Computed values

An added In atom (bonded to 4 O at 2.00 to 2.20 Å; 1.4 Å into the amorphous Al2O3 from the interface) at In on Al's site (charge 0; 1.4 Å into the amorphous Al2O3 from the interface) in a stack of amorphous Al2O3 on amorphous InGaZnO4 was studied in r2SCAN ΔSCF on HSE06 geometries (remark: atoms' shifts narrowly missed their lab check; one small model of the interface; includes a wider rearrangement of the stack; atoms move off their sites; the band offset between the layers probably has the wrong sign), where its core-level shift (CLS) of In 3d from its mean binding energy inside the pristine (defect-free) amorphous InGaZnO4 equals 0.57 eV. The nearest metal to an H on metal at an O vacancy holding two H (charge +2) in amorphous In-Zn mixed oxide with a molar In-to-Zn ratio of 5:1 was studied in LAK ΔSCF on r2SCAN geometries (remark: not checked against measurements; a learned potential made the glass; without the cell's charged background, about 0.2 eV higher per unit of positive charge; some sites include a lasting rearrangement of the glass), where its In 3d XPS binding-energy shift from the element's average in the defect-free film (mean over 4 In-occupied sites) equals 0.39 eV, its min. ΔBE(In 3d) (4 In sites, vs. mean In BE of the defect-free film) equals 0.10 eV and its highest In 3d core-level shift among 4 In sites, relative to the mean In 3d binding energy of the defect-free film equals 0.63 eV. Within LAK ΔSCF on r2SCAN geometries, an In atom (with a share of the trapped electrons; neighbours O at 2.07, 2.11 and 2.19 Å; nearest metal In at 2.75 Å; 4.09 Å from the defect) at interstitial H (charge -1; as a hydroxyl; nearest metals Zn at 2.5 Å, In at 2.6 Å, Zn at 2.9 Å, In at 2.9 Å and Zn at 3.4 Å) in amorphous phase of In-Ga-Zn-O with 1:1:4 cation stoichiometry (remark: not checked against measurements; a learned potential made the glass; metals trap two of the electrons, and in HSE06 such forms are almost never as stable as charge +1; includes a lasting rearrangement of the glass; without the cell's charged background, about 0.2 eV higher per unit of positive charge) is found to have an indium 3d core-level binding energy minus its mean value in the film without defects of -0.11 eV. An In atom (neighbours O at 2.01, 2.06, 2.11 and 2.16 Å; nearest metal Zn at 2.92 Å; 2.59 Å from the defect) at an O vacancy (charge +2; the missing O was bonded to 2 In and 1 Ga; nearest metals Ga at 1.8 Å, In at 2.4 Å, In at 2.6 Å, Zn at 3.2 Å and In at 3.5 Å) in amorphous phase of In-Ga-Zn-O with 5:1:6 cation stoichiometry was studied in HSE06 ΔSCF on r2SCAN geometries (remark: not checked against measurements; a learned potential made the glass; without the cell's charged background, about 0.2 eV higher per unit of positive charge), where its indium 3d core-level binding energy minus its mean value in the film without defects equals 0.78 eV. An In atom (with a share of the trapped electrons; neighbours O at 2.18, 2.19, 2.29 and 2.58 Å; nearest metal Zn at 2.72 Å; 2.22 Å from the defect) at an O vacancy holding one H (charge -1; as H on metal; the missing O was bonded to 2 In and 2 Zn; nearest metals Zn at 1.9 Å, In at 2.2 Å, In at 2.3 Å, Zn at 2.3 Å and Zn at 3.0 Å) in amorphous In-Ga-Zn oxide (In:Ga:Zn = 3:1:1) was studied in HSE06 ΔSCF on r2SCAN geometries (remark: not checked against measurements; a learned potential made the glass; it may ionize in a larger cell; metals trap two of the electrons, and in HSE06 such forms are almost never as stable as charge +1; without the cell's charged background, about 0.2 eV higher per unit of positive charge), where its indium 3d core-level binding energy minus its mean value in the film without defects equals -0.76 eV. Pt incorporated on the Ga sublattice (Pt_Ga) in CuAu-I ordered In0.5Ga0.5As (space group P-4m2, no. 115) (In and Ga in alternate (001) planes (the real alloy is mostly random), charge -1, atom: In with 4 As at 2.63 to 2.65 Å, 4.1 Å from the defect) was studied in HSE06 ΔSCF on r2SCAN geometries (remark: such values missed their lab check, which had only other elements; one k-point can split like atoms by about 0.3 eV), where its In 3d core-level shift relative to the perfect crystal equals -0.29 eV. Within HSE06 ΔSCF, an In atom (bonded to 5 O at 2.02 to 2.20 Å; 2.9 Å from the defect's centre; 1.1 Å into the amorphous In3GaZn2O8 from the interface) at interstitial O (charge 0; 1.0 Å into the amorphous HfO2 from the interface) in a stack of amorphous HfO2 on amorphous In3GaZn2O8 (remark: atoms' shifts narrowly missed their lab check; one small model of the interface) is found to have a core-level shift (CLS) of In 3d from its mean binding energy inside the pristine (defect-free) amorphous In3GaZn2O8 of -0.02 eV. Within r2SCAN ΔSCF, an In atom (with a share of the trapped electrons; neighbours O at 2.08, 2.15 and 2.16 Å; nearest metal Zn at 2.74 Å; 1.78 Å from the defect) at an O vacancy with one H 4.2 Å away (charge -1; as H on metal; the missing O was bonded to 1 In and 2 Ga; the metals nearest to the vacant site are Zn at 1.7 Å, In at 1.8 Å, In at 2.3 Å, In at 2.4 Å and Ga at 3.5 Å) in amorphous phase of In-Ga-Zn-O with 4:1:1 cation stoichiometry (remark: not checked against measurements; a learned potential made the glass; metals trap two of the electrons, and in HSE06 such forms are almost never as stable as charge +1; without the cell's charged background, about 0.2 eV higher per unit of positive charge) is found to have an indium 3d core-level binding energy minus its mean value in the film without defects of 0.05 eV. An In atom (neighbours O at 2.05, 2.07 and 2.10 Å; H at 1.75 Å; nearest metal In at 3.40 Å; 1.75 Å from the defect) at interstitial H (charge -1; as H on metal; nearest metals In at 1.7 Å, In at 2.2 Å, In at 2.6 Å, In at 2.8 Å and In at 2.9 Å) in glassy In2O3 was studied in HSE06 ΔSCF on r2SCAN geometries (remark: not checked against measurements; a learned potential made the glass; usually not the lowest form at this charge; without the cell's charged background, about 0.2 eV higher per unit of positive charge), where its indium 3d core-level binding energy minus its mean value in the film without defects equals 0.09 eV. Within r2SCAN ΔSCF, an In atom (with a share of the trapped electrons; neighbours O at 2.12, 2.18, 2.26 and 2.45 Å; nearest metal Ga at 3.10 Å; 1.76 Å from the defect) at an O vacancy (charge 0; the missing O was bonded to 2 In and 1 Ga; nearest metals In at 1.5 Å, In at 1.8 Å, Ga at 2.2 Å, In at 3.6 Å and Ga at 3.7 Å) in amorphous phase of In-Ga-Zn-O with 3:2:1 cation stoichiometry (remark: not checked against measurements; a learned potential made the glass; the structure isn't a minimum in HSE06) is found to have an indium 3d core-level binding energy minus its mean value in the film without defects of -0.23 eV. Within HSE06 ΔSCF on r2SCAN geometries, an In atom (with a share of the trapped electrons; neighbours O at 2.09, 2.11, 2.17, 2.29 and 2.49 Å; nearest metal In at 2.72 Å; 2.26 Å from the defect) at an O vacancy holding one H (charge -1; as H on metal; the missing O was bonded to 2 In and 2 Zn; nearest metals In at 1.4 Å, In at 2.3 Å, Zn at 2.4 Å, Zn at 3.1 Å and Zn at 3.1 Å) in amorphous phase of In-Ga-Zn-O with 2:1:3 cation stoichiometry (remark: not checked against measurements; a learned potential made the glass; it may ionize in a larger cell; metals trap two of the electrons, and in HSE06 such forms are almost never as stable as charge +1; without the cell's charged background, about 0.2 eV higher per unit of positive charge) is found to have an indium 3d core-level binding energy minus its mean value in the film without defects of -0.80 eV. An In atom (with a share of the trapped electrons; neighbours O at 2.16, 2.23, 2.31, 2.31 and 2.51 Å; nearest metal Ga at 2.61 Å; 3.75 Å from the defect) at interstitial H (charge -1; as a hydroxyl; nearest metals Ga at 2.3 Å, In at 2.5 Å, In at 2.5 Å, In at 2.8 Å and Ga at 3.1 Å) in amorphous In-Ga oxide (In:Ga = 1:2) was studied in HSE06 ΔSCF on r2SCAN geometries (remark: not checked against measurements; a learned potential made the glass; metals trap two of the electrons, and in HSE06 such forms are almost never as stable as charge +1; includes a lasting rearrangement of the glass; without the cell's charged background, about 0.2 eV higher per unit of positive charge), where its indium 3d core-level binding energy minus its mean value in the film without defects equals -0.44 eV.